Q: What does r2SCAN+rVV10 give for Y2Zn2NiPtGe4 [#21]?
A: The density of states within about 0.4 eV of the Fermi energy is 0.215 states/eV per atom and the mixing enthalpy with respect to I-4m2 YZnNiGe2 and I-4m2 YZnPtGe2 is -5.149 meV/atom.

Q: What does PBEsol give for AgAlTeSe [Pm]?
A: The density of states within about 0.4 eV of the Fermi energy is 0.087 states/eV per atom, the arithmetic mean of the Voigt and Reuss shear moduli is 15.23 GPa, the modulus of elasticity (Hill average) is 41.16 GPa, the maximum zone-centre vibrational frequency of the computational cell is 392.1 cm-1, the mixing enthalpy with respect to Pmn21 AgAlTe2 and Pmn21 AgAlSe2 is 14.96 meV/atom and the VRH Poisson's ratio is 0.352.

Q: What does LAK give for Al3NiPt4 [#139]?
A: The density of states within about 0.4 eV of the Fermi energy is 0.408 states/eV per atom.

Q: What does r2SCAN+SOC give for MgYZn2In [#22]?
A: The density of states within about 0.4 eV of the Fermi energy is 0.431 states/eV per atom.

Q: What does PBEsol give for Ta2GeSi3 [#129]?
A: The density of states within about 0.4 eV of the Fermi energy is 0.280 states/eV per atom, the arithmetic mean of the Voigt and Reuss shear moduli is 149.1 GPa, the modulus of elasticity (Hill average) is 352.8 GPa, the C11 is 423.3 GPa, the C12 is 5.50 GPa and the C13 is 103.5 GPa.

Q: What does PBEsol give for Y3LuGaB3 [#8]?
A: The density of states within about 0.4 eV of the Fermi energy is 0.691 states/eV per atom, the arithmetic mean of the Voigt and Reuss shear moduli is 54.40 GPa, the modulus of elasticity (Hill average) is 132.0 GPa, the maximum zone-centre vibrational frequency of the computational cell is 691.7 cm-1, the VRH Poisson's ratio is 0.213 and the polycrystalline longitudinal sound velocity is 4.839 km/s.

Q: What does HSE06 give for TiSi2 [#11]?
A: The density of states within about 0.4 eV of the Fermi energy is 0.216 states/eV per atom and the maximum zone-centre vibrational frequency of the computational cell is 476.2 cm-1.

Q: What does HSE06 give for Rh10SnPb [C2/m] (+2% uniaxial strain along [100])?
A: The density of states within about 0.4 eV of the Fermi energy is 0.792 states/eV per atom, the strain energy E_s is 3.495 meV/atom and the uniaxial tensile stress (negative in compression) is 3.946 GPa.

Task: estimate the vdW-DF-cx result for ZrSnSe4 [#2].
Answer: density of states within about 0.4 eV of the Fermi energy 0.304 states/eV per atom

Q: What does SCAN give for HfWMo2Te8 [#5]?
A: The density of states within about 0.4 eV of the Fermi energy is 0.528 states/eV per atom.

Q: What does r2SCAN give for Y4HfZrZn6 [#12]?
A: The density of states within about 0.4 eV of the Fermi energy is 0.815 states/eV per atom.

Q: What does PBEsol give for Mg3LaAl8 [#156]?
A: The density of states within about 0.4 eV of the Fermi energy is 0.418 states/eV per atom, the arithmetic mean of the Voigt and Reuss shear moduli is 33.89 GPa, the modulus of elasticity (Hill average) is 86.70 GPa, the C11 is 107.0 GPa, the C12 is 42.11 GPa and the C13 is 42.03 GPa.

Q: What does LDA give for La3GeSeS [#5]?
A: The density of states within about 0.4 eV of the Fermi energy is 0.397 states/eV per atom.

Task: estimate the r2SCAN+rVV10 result for Ti6Nb3NiPd2 [#65].
Answer: density of states within about 0.4 eV of the Fermi energy 0.978 states/eV per atom

Task: estimate the optB88-vdW result for TiMo5Al2C4 [#156] (lattice parameters set to TiNb5Al2C4 values).
Answer: density of states within about 0.4 eV of the Fermi energy 0.733 states/eV per atom

Task: estimate the rev-vdW-DF2 result for Cu2ZnSnSe4 [#111].
Answer: density of states within about 0.4 eV of the Fermi energy 0.231 states/eV per atom